Calculated properties

Calculations on InAg6Sb [I4/mmm, tetragonal] with HSE06 yield a density of states within about 0.4 eV of the Fermi level of 0.211 states/eV per atom. With BEEF-vdW, we obtain for Ge substituting for C (site 6 of 7) in V2Nb3Ta2C7 [R3m] (14.3% Ge) a density of states within about 0.4 eV of the Fermi level of 0.474 states/eV per atom. Calculations on Mo3Sb [Pm-3n, cubic] with r²SCAN yield a density of states within about 0.4 eV of the Fermi level of 0.655 states/eV per atom, a shear modulus (Hill average) of 103.9 GPa, a Young's modulus (Hill average) of 271.8 GPa, an elastic constant C11 of 413.1 GPa, an elastic constant C12 of 147.5 GPa and an elastic constant C44 of 88.11 GPa. Calculations on tantalum substituting for arsenic (Ta_As) in silver arsenate [P-43n, cubic] (12.5% Ta) with r²SCAN yield a density of states within about 0.4 eV of the Fermi level of 0.191 states/eV per atom. Calculations on a neutral calcium vacancy (V_Ca) (site 2 of 2) in YCa2SrSe4 [P2/m, monoclinic] (32-atom cell) with r2SCAN+D3(BJ) yield a density of states within about 0.4 eV of the Fermi level of 0.199 states/eV per atom. With optB88-vdW, we obtain for Bi2SnPd6 [Cm, monoclinic] a density of states within about 0.4 eV of the Fermi level of 0.391 states/eV per atom. Calculations on carbon substituting for boron (C_B) in W3B2 [P4/mbm, tetragonal] (1 in 12) with r²SCAN yield a density of states within about 0.4 eV of the Fermi level of 0.412 states/eV per atom. Calculations on lanthanum substituting for barium (La_Ba) in Al2Au2MgBa [P-3m1, trigonal] (1 in 9) with r2SCAN+SOC yield a density of states within about 0.4 eV of the Fermi level of 0.410 states/eV per atom. With r2SCAN+SOC, we obtain for Ga substituting for Au (8-fold site) in Ba3LaAu4 [P4/mmm] (1 in 16) a density of states within about 0.4 eV of the Fermi level of 0.704 states/eV per atom. Calculations on Ni2TiSc [P4/mmm, tetragonal] with HSE06 yield a density of states within about 0.4 eV of the Fermi level of 0.584 states/eV per atom. Calculations on SnSi4CGe4 [I-4m2, tetragonal] with HSE06 yield a density of states within about 0.4 eV of the Fermi level of 0.114 states/eV per atom. With r2SCAN+SOC, we obtain for a neutral carbon vacancy (V_C) (next to 1 Hf, 3 Nb and 2 W) in WNb4HfC4 [P-1, triclinic] (30-atom cell) a density of states within about 0.4 eV of the Fermi level of 0.369 states/eV per atom. With HSE06, we obtain for a neutral germanium vacancy (V_Ge) in Ni5GeSi [P4/mmm, tetragonal] (28-atom cell) a density of states within about 0.4 eV of the Fermi level of 0.547 states/eV per atom. With SG4, we obtain for the neutral platinum self-interstitial (Pt_i) in Pt6Y2P [C2/m, monoclinic] (36-atom cell) a density of states within about 0.4 eV of the Fermi level of 0.401 states/eV per atom. With r²SCAN, we obtain for Sn3Cu11LiY6Ge9 [P2, monoclinic] a density of states within about 0.4 eV of the Fermi level of 0.305 states/eV per atom. Calculations on InPt8Ca3 [R3m, rhombohedral] with HSE06 yield a density of states within about 0.4 eV of the Fermi level of 0.383 states/eV per atom. With PBEsol, we obtain for GaPtBa [P213, cubic] a density of states within about 0.4 eV of the Fermi level of 0.609 states/eV per atom. Calculations on iridium substituting for ruthenium (Ir_Ru) in RuTaP [Pnma, orthorhombic] (1 in 8) with PBEsol yield a density of states within about 0.4 eV of the Fermi level of 0.382 states/eV per atom. With HSE12s, we obtain for SnCuPd2 [Pmmm, orthorhombic] a density of states within about 0.4 eV of the Fermi level of 0.376 states/eV per atom. With PBEsol, we obtain for I substituting for Te in HfTe4 [C2/c] (1 in 24) a density of states within about 0.4 eV of the Fermi level of 0.278 states/eV per atom. Calculations on hexagonal dichromium nitride with HSE06 yield a density of states within about 0.4 eV of the Fermi level of 0.617 states/eV per atom. With BLYP, we obtain for manganese substituting for bismuth (Mn_Bi) in Au6GeBi2 [P-3, trigonal] (1 in 6) a density of states within about 0.4 eV of the Fermi level of 0.365 states/eV per atom, a spin polarisation near the Fermi level of -5.81 %, a net spin moment of the cell of 4.287 μB and a largest spin moment on one atom of 3.975 μB. With r2SCAN+D3(BJ)-ATM, we obtain for a neutral oxygen vacancy (V_O) (site 6 of 8) in Ti3NbO8 [Cm, monoclinic] (36-atom cell) a density of states within about 0.4 eV of the Fermi level of 0.458 states/eV per atom. Calculations on gallium substituting for germanium (Ga_Ge) (4-fold site) in IrBaGe3 [I4mm, tetragonal] (1 in 15) with PBEsol yield a density of states within about 0.4 eV of the Fermi level of 0.435 states/eV per atom.